Task: estimate the hybrid DFT (HSE06) result for interstitial H near the orthorhombic HfO₂(100)/amorphous SiO₂ interface (4.0 Å from interface 2 on the orthorhombic HfO₂ side, q = +1: bonded to 1 O, q = -1: bonded to 3 Hf) (remark: one site in one model; this method missed its lab check).
Answer: position of the +1/-1 level above the valence-band top of orthorhombic HfO₂ 3.99 eV, E_CBM(orthorhombic HfO₂) − ε(+1/-1) 2.04 eV, Fermi level above the amorphous SiO₂ VBM at which charge states +1 and -1 have equal formation energy 4.39 eV and energy from the +1/-1 transition level up to the amorphous SiO₂ CBM 3.08 eV

Task: estimate the HISS result for interstitial H near the orthorhombic HfO₂(100)/amorphous Al₂O₃ interface (within amorphous Al₂O₃, 3.5 Å off interface 1, attached to 1 O in charge state q = +1, to 2 Al in charge state q = -1) (remark: one site in one model; its depth differs with its charge; the same calculation in HSE06 missed its lab check).
Answer: position of the +1/-1 level above the valence-band top of orthorhombic HfO₂ 4.77 eV